{"compound": "Sr2AuZn3", "space_group": "#69", "system": "neutral point defect v_Zn (site 1 of 2), supercell size: 36 atoms, reference: pure elements", "method": "DFT (r2SCAN)", "ΔE_f [eV]": 0.68}
{"compound": "MgBeSi2As4", "space_group": "#82", "system": "neutral point defect Mg_Be, supercell size: 64 atoms, reference: pure elements", "method": "DFT (PBEsol)", "ΔE_f [eV]": -0.42}
{"compound": "Mg6In2N", "space_group": "#123", "system": "neutral point defect v_N, supercell size: 36 atoms, reference: pure elements", "method": "PET-OMAD-S (machine-learned potential)", "ΔE_f [eV]": 1.66}
{"compound": "SrB2PbO6", "space_group": "#148", "system": "neutral point defect v_O, supercell size: 40 atoms, reference: pure elements", "method": "DFT (r2SCAN)", "ΔE_f [eV]": 3.18}
{"compound": "GaAlP2", "space_group": "P2/m", "system": "neutral P vacancy (next to 2 Al, 1 Ga and 1 P), 48-atom cell, from the pure elements", "method": "PET-OMat-S (machine-learned potential)", "ΔE_f [eV]": 2.63}
{"compound": "Pb6S2SeTe3", "space_group": "#5", "system": "neutral point defect v_S (site 2 of 2), supercell size: 36 atoms, reference: pure elements", "method": "DFT (r2SCAN)", "ΔE_f [eV]": 2.48}
{"compound": "K2RuF2Cl4", "space_group": "#12", "system": "neutral point defect v_Ru, supercell size: 36 atoms, reference: pure elements", "method": "MACE-MPA-0+D3(BJ) (machine-learned potential)", "ΔE_f [eV]": 5.50}
{"compound": "CrRu2Co", "space_group": "#123", "system": "neutral point defect v_Cr, supercell size: 32 atoms, reference: pure elements", "method": "DFT (r2SCAN)", "remark": "doubtful", "ΔE_f [eV]": 3.55}